According to r2SCAN, a Ga atom (with a share of the trapped electrons; neighbours O at 1.86, 1.87 and 1.90 Å; nearest metal Ga at 2.37 Å; 4.18 Å from the defect) at interstitial H (charge -1; as a hydroxyl; nearest metals Ga at 2.3 Å, Ga at 2.6 Å, In at 2.9 Å, Ga at 2.9 Å and Zn at 3.0 Å) in a-InGaZnO₄ cooled at a rate of 270 × 10¹² K/s (remark: not checked against measurements; a learned potential made the glass; metals trap two of the electrons, and in HSE06 such forms are almost never as stable as charge +1; includes a lasting rearrangement of the glass; without the cell's charged background, about 0.2 eV higher per unit of positive charge; with the core hole its sign may differ) has an initial-state Ga 1s core-level shift (CLS) from the mean Ga binding energy in the defect-free film of -0.05 eV and a Ga 1s BE shift (initial state only, same atom, defective minus pristine) of -0.35 eV.